Task: estimate the HSE06 on r2SCAN geometries result for In2O3 (Ia-3) with Re on 3.12% of the In sites (9.5×10²⁰ cm⁻³) (periodic array of neutral dopants, site beside 6 O, at the undoped r2SCAN lattice, site symmetry -3, no spin-orbit coupling) (remark: not checked against measurements; unreliable, as the coarse k-mesh may polarize the carriers falsely).
Answer: minority-minus-majority spin splitting of the valence band maximum (VBM) 0.023 eV and exchange splitting of the conduction band minimum (minority minus majority spin) 0.050 eV